First-principles data

O5Pb2SnZn (P3m1), under biaxial strain of -1.6% in the (0001) plane by rev-vdW-DF2 => lattice parameter a 3.298 Å, lattice constant c 15.07 Å, ρ 7.938 g cm⁻³, mean NN distance 2.140 Å, shortest Sn nearest-neighbour distance 2.117 Å, longest Sn bond length in the first coordination shell 2.175 Å
AgCu5Sn2 (Pm) by optB88-vdW (remark: doubtful: it includes the strain energy of another functional's geometry) => ΔHf 0.18 eV atom⁻¹